Calculated properties

Task: estimate the r²SCAN+rVV10 result for the band of the O-H stretch of OH bonded to two Ir (one mode per cell) at the reacting site before the step OH* → O* + H* (earlier: OH is adsorbed alone) on bare iridium (111) substrate (1.0 nm² surface cell) (remark: not checked against measurements).
Answer: integrated IR absorption intensity per cell, polarised along the surface normal 7.5 km/mol

Task: estimate the HSE06 result for vanadium substituting for gallium in beta-Ga<sub>2</sub>O<sub>3</sub> in C2/m (charge +1, spin 1/2, on the Ga site with 6 O at a mean 2.00 Å, about Cs symmetry, nucleus: Ga with 4 O at 1.82 to 1.89 Å, 3.34 Å from the atom with the most spin, mean of 2 alike).
Answer: ∫(ρ↑ − ρ↓) dV over the atom's Voronoi cell 0.000 electrons

Q: What does transition-state theory on r²SCAN+rVV10 with PBEsol's prefactor give for a single Co adatom on Ta(110) with 0.25 ML Cr substituted into the top layer (remark: not checked against measurements; functionals disagree on its spin; the added element's arrangement is assumed; the prefactor is assumed, and may be tenfold off)?
A: The exchange frequency per pathway with a surface atom at 25 °C is 4.1e-06 s⁻¹, the exchange frequency per pathway with a surface atom at 100 °C is 0.016 s⁻¹, the exchange frequency per pathway with a surface atom at 250 °C is 190 s⁻¹ and the exchange frequency per pathway with a surface atom at 400 °C is 34000 s⁻¹.

Q: What does HSE06 on r²SCAN geometries give for a Zn atom (bonded to 5 O; to 4 O without the defect; 2.55 Å from the defect) at interstitial H (charge -1; as a hydroxyl; nearest metals Ga at 2.5 Å, Zn at 2.5 Å, Zn at 2.6 Å, Ga at 2.7 Å and In at 2.9 Å) in amorphous In-Ga-Zn oxide (In:Ga:Zn = 1:3:2) (remark: such values missed their lab check; a learned potential made the glass; metals trap two of the electrons, and in HSE06 such forms are almost never as stable as charge +1; includes a lasting rearrangement of the glass)?
A: The ⁶⁷Zn NQCC (C_Q) is -17.1 MHz.

Q: What does DD-PBE0 on HSE06 geometries give for the gallium vacancy adjacent to tin substituting for gallium in GaN (charge +1, spin 3/2, about Cs symmetry, nucleus: N with 3 Ga at 1.93 to 1.95 Å, 3.63 Å from the atom with the most spin) (remark: the ground state is unsure)?
A: The isotropic part of the nitrogen-14 hyperfine tensor is 10.7 MHz, the dipolar hyperfine coupling T of ¹⁴N (A∥ = A<sub>iso</sub> + 2T) is 12.6 MHz, the ¹⁴N NQCC is 4.06 MHz and the ∫(ρ↑ − ρ↓) dV over the atom's Voronoi cell is 0.830 electrons.

Task: estimate the harmonic transition-state theory on rev-vdW-DF2 result for the loss of one H atom from adsorbed HCOOH to the Ru(10-15) surface, leaving HCOO* and H*, at an oxygen precoverage of 8.9 atoms per nm² (supercell area of 1.35 nm²) (remark: this method missed its lab check on clean surfaces' barriers; the layer rearranges into a higher form than its reference, and a lower one may exist; the search may have missed a lower arrangement of the layer; any barrier to entering the layer is left out).
Answer: log10 of the unblocked reaction probability per gas-surface encounter at 300 °C (no blocking by the layer) -2.1

Task: estimate the r2SCAN result for an O atom (bonded to 1 Ga and 2 Zn; 3.14 Å from the defect) at an O vacancy holding one H (charge +1; as H on metal; the missing O was bonded to 1 Ga and 3 Zn; nearest metals Ga at 1.8 Å, Zn at 2.1 Å, Zn at 2.6 Å, Zn at 2.8 Å and Ga at 3.2 Å) in gallium zinc oxide (amorphous, 1 Ga per 5 Zn) (remark: not checked against measurements; a learned potential made the glass; without the cell's charged background, about 0.2 eV higher per unit of positive charge; with the core hole its sign may differ).
Answer: initial-state O 1s binding energy relative to the average for oxygen in the defect-free film -0.24 eV and O 1s binding energy shift in the initial-state approximation, relative to the same atom without the defect -0.05 eV

Task: estimate the r²SCAN+rVV10 result for a shorted capacitor of polar (Pca21) Hf0.5Zr0.5O2 (111) between Pt(111) electrodes (6 cation planes thick, ordered alloy, fcc Pt strained to fit the film, abrupt single-domain model, polarization counted from cubic fluorite, with La in place of all the outermost cations and 1/2 O removed for each outermost cation at its top interface, at the bottom electrode) (remark: this method missed its lab check; an electrode reconstructed; includes any change in the interface's bonding).
Answer: n-type SBH difference between polarization states (away from minus toward the electrode) 0.10 eV and eff. screening length 0.014 Å

Task: estimate the LDA result for Y,Gd-codoped polar orthorhombic (Pca2_1) HfO<sub>2</sub> with Y on 6.25% and Gd on 6.25% of the cation sites and compensating vacancies on 3.12% of the O sites (mechanically free, single SQS configuration Hf<sub>28</sub>Y<sub>2</sub>Gd<sub>2</sub>O<sub>62</sub>, uniform polarization flip, spacer layers turn polar and polar layers turn into spacers) (remark: the same calculation in r2SCAN+rVV10 missed its lab check; real films switch at far lower fields).
Answer: intrinsic E<sub>c</sub> from the steepest slope of the path (forward) 7.8 MV/cm and backward intrinsic coercive field (maximum-slope estimate from the switching path) 2.2 MV/cm

Q: What does HSE06 (partly with r²SCAN force constants) + T-matrix and Boltzmann transport give for interstitial carbon in zincblende GeSi (ordered structure, charge state +1, 1 unpaired electron, free-carrier scattering neglected, defect concentration 1 × 10²⁰ cm⁻³) (remark: the same calculation in r2SCAN missed its lab check on dopants that give free carriers; leaves out scattering by the defect's spin or reorientation; from a small supercell, whose images affect the defect strongly; the real, disordered material conducts heat much less well)?
A: The average inverse relaxation time for phonon-defect scattering at 0.5 THz is 0.035 ns⁻¹, the average inverse relaxation time for phonon-defect scattering at 1 THz is 0.72 ns⁻¹, the average inverse relaxation time for phonon-defect scattering at 1.5 THz is 7.4 ns⁻¹, the average inverse relaxation time for phonon-defect scattering at 2 THz is 94 ns⁻¹, the average inverse relaxation time for phonon-defect scattering at 3 THz is 70 ns⁻¹ and the average inverse relaxation time for phonon-defect scattering at 4 THz is 56 ns⁻¹.

Q: What does r²SCAN+rVV10 give for the reaction Si-O + H2S → Si-SH + H-O of one molecule with one Si-O bond in organosilicate glass (SiCOH) with one methyl group to each Si (modelled as Si22C22O33H66) (at one 1.61 Å bond picked as typical, with the attacked Si bonded to 3 O and 1 C, and the leaving O to 2 Si at an angle of 149° to the bond) (remark: barely checked against measurements; the glass is a bond-switching model; probably about 0.2 eV too low, to judge by coupled cluster on molecules; a higher saddle may lie on the way)?
A: The transition-state energy relative to the gas-phase molecule and pristine glass is 1.79 eV and the E<sub>a</sub> (from the molecule's lowest state next to the bond) is 2.21 eV.

Task: estimate the r2SCAN result for an In atom (bonded to 5 O; 3.66 Å from the defect) at interstitial H (charge -1; as a hydroxyl; nearest metals Ga at 2.6 Å, In at 2.7 Å, In at 2.8 Å, In at 3.0 Å and In at 3.4 Å) in amorphous multicomponent oxide with In, Ga and Zn cations in a mole ratio of 3:2:1 (remark: not checked against measurements; a learned potential made the glass; it may ionize in a larger cell; metals trap two of the electrons, and in HSE06 such forms are almost never as stable as charge +1; without the cell's charged background, about 0.2 eV higher per unit of positive charge; with the core hole its sign may differ).
Answer: initial-state In 1s binding energy relative to the average for indium in the defect-free film 0.04 eV and In 1s binding energy shift in the initial-state approximation, relative to the same atom without the defect -0.14 eV

Task: estimate the r2SCAN result for Zr on La's site next to interstitial O in hexagonal La2O3 in P-3m1 (in its lowest form at each charge) (remark: not checked against measurements).
Answer: Ω<sub>rel</sub> for q = +2 with E<sub>F</sub> at the valence-band maximum 6.1 Å3 and trace of the relaxation volume tensor for q = +2, E<sub>F</sub> at the CBM 6.7 Å3

Q: What does rev-vdW-DF2 on r²SCAN+rVV10 geometries give for the reaction Al-O + H2 → Al-H + H-O of one molecule with one Al-O bond in a-LaAlO<sub>3</sub> (single site picked for low TS energy, d(Al–O) = 1.78 Å, attacked Al coordination 4 O, leaving O coordination 3 Al + 1 La, angles to the bond at that O = 91°, 92°, 175°) (remark: not checked against measurements; a learned potential made the glass; the search is unsure in glasses with a metal)?
A: The initial-state energy (molecule next to the bond) referenced to the free gas and the bare glass is 0.03 eV.

Q: What does harmonic transition-state theory on r²SCAN+rVV10//rev-vdW-DF2 give for the reaction Al(N(CH3)2)Cl* → Al(N(CH3)2)* + Cl* on Al/Cu-terminated θ-CuAl2(101) (remark: the same calculation in rev-vdW-DF2 missed its lab check on barriers)?
A: The log10 of the rate constant of the forward reaction in s⁻¹ at 200 °C is 3.8, the log10 of the rate constant of the forward reaction in s⁻¹ at 300 °C is 5.4, the log10 of the rate constant of the forward reaction in s⁻¹ at 400 °C is 6.5 and the log10 of the reverse reaction rate per site in s⁻¹ at unit coverages and 300 °C is 6.3.

Task: estimate the HSE06-D3(BJ)//r²SCAN+rVV10 result for the etch step *GaCl2 + HCl(g) → *GaCl2-Cl + H (on 1 As), where Cl is shared with Ga (HCl splitting its H-Cl bond; once the site has reacted with 2 HCl) on bare GaAs(110) (1.35 nm² cell) (remark: not checked against measurements).
Answer: adsorption energy of the pre-reaction complex (negative if exothermic) -0.44 eV and product energy relative to the separated reactants -0.87 eV

Q: What does HSE06 give for tin substituting for silicon adjacent to phosphorus substituting for silicon in low quartz (SiO<sub>2</sub>) (net magnetization 1 μB (q = 0), 0 μB (q = -1), metastable geometry for q = 0) (remark: such values missed their lab check)?
A: The lattice relaxation energy in charge state 0, starting from the relaxed structure of charge state -1 is 1.64 eV and the lattice relaxation energy in charge state -1, starting from the relaxed structure of charge state 0 is 1.80 eV.

Task: estimate the r²SCAN+rVV10 result for the etch step *HfF2 + HF(g) → *HfF2-F + H (on 1 O), where F is shared with Hf (HF splitting its H-F bond; once the site has reacted with 2 HF) on pristine monoclinic HfO<sub>2</sub>(001) (1.06 nm² supercell) (remark: not checked against measurements; the product is barely a minimum; the surface is metastable, as it has a lower form).
Answer: reaction energy relative to the separated reactants -0.30 eV

Q: What does rev-vdW-DF2//r²SCAN+rVV10 give for the etch step *Al + *NH + HF(g) + NH3(g) → *Al-F + *NH-H + NH3(g) (HF splitting its H-F bond over Al and NH, with NH3 as the proton's relay) on AlN(10-10) facet whose top Al atoms each carry one NH<sub>2</sub> and whose top N atoms each carry one H (cell area 0.93 nm²) (remark: not checked against measurements; other bonds change too)?
A: The E<sub>rxn</sub> (non-interacting products minus non-interacting reactants) is -0.65 eV, the energy of the adsorbed products relative to the separated reactants is -1.28 eV and the E<sub>des</sub> of the gaseous product is 0.63 eV.

Q: What does HSE06 give for a Si atom (bonded to 4 O at 1.60 to 1.67 Å; 2.7 Å from the defect's centre; 2.4 Å into the amorphous SiO2 from the Si0.75Ge0.25/SiO2 interface at the channel's lower face) at interstitial H (charge +1; 2.8 Å into the amorphous SiO2 from the SiO2/HfO2 interface nearest the channel's lower face) in a stack of HfO<sub>2</sub>/SiO<sub>2</sub> on Si<sub>0.75</sub>Ge<sub>0.25</sub>(001) pseudomorphically strained to Si (remark: one small model of the interface; the alloy is an ordered stand-in)?
A: The ground-state IAO charge of Si is 1.82 e.

Q: What does PBEsol ΔSCF on r²SCAN+rVV10 geometries give for an O atom (bonded to N, and to Al of the surface) of intact adsorbed N2O on bare Al(111) slab (adsorbed at a surface density of 0.91 × 10¹⁴ per cm²) (remark: not checked against measurements; at best metastable, as a reacted form is lower)?
A: The O 1s binding energy shift relative to O bonded to N in gas-phase N<sub>2</sub>O (work function of the adsorbate-free surface added) is -6.42 eV.

Task: estimate the PBEsol result for polar o-HfO<sub>2</sub> with 12.5% of the cations replaced by Al and 3.12% of the O sites left vacant as compensation (film orientation (111), biaxial strain -2%, one Hf<sub>28</sub>Al<sub>4</sub>O<sub>62</sub> SQS, switching path: uniform, via tetragonal) (remark: not checked against measurements; a more distorted form of the stress-free polar phase is lower; the tetragonal structure is distorted).
Answer: switching barrier E<sub>b</sub> 14.0 meV per formula unit, energy of the switched state relative to the initial state, with the dopant sites unchanged -4.6 meV per formula unit and ferroelectric polarization P<sub>s</sub> along c, half of the total reversal 2P_s 41.9 μC cm⁻²

Task: estimate the DD-r²SCAN result for the indium vacancy adjacent to molybdenum substituting for indium in cubic In<sub>2</sub>O<sub>3</sub> (6-fold O-coordinated In site (mean distance 2.19 Å) and 6-fold O-coordinated In site (mean distance 2.19 Å), total magnetic moment 1 μB for q = +3 and 0 μB for q = +2) (remark: one charge is never the lowest (negative U); the host also self-traps holes; such values missed their lab check).
Answer: E<sub>em</sub>^vert (h⁺ capture, initial q = +2) 0.37 eV and E<sub>abs</sub> for hole photoemission to the valence band from q = +3 (vertical) 3.39 eV

Q: What does harmonic transition-state theory on rev-vdW-DF2 give for the elementary step SiH<sub>2</sub>I<sub>2</sub>* → SiH<sub>2</sub>I* + I* on TaSi<sub>2</sub>(10-12) (Si termination) with CH<sub>3</sub>O pre-adsorbed at 7.9 per nm² (supercell area of 1.53 nm²) (remark: this method missed its lab check on clean surfaces' barriers; the layer has a lower arrangement that the search missed; the surface itself rearranges; counts from the reactant's rearranged layer; the top may be too high, as its layer is in a higher form than the reactant's; the search may have missed a lower arrangement of the layer; may include a further rebuilding of the surface; the barrier may be far too high, as the top wasn't joined to the reactant; no saddle, as the path falls straight to the products; further bonds break past the saddle)?
A: The log10 of the unblocked reaction probability per gas-surface encounter at 300 °C (no blocking by the layer) is -12.7.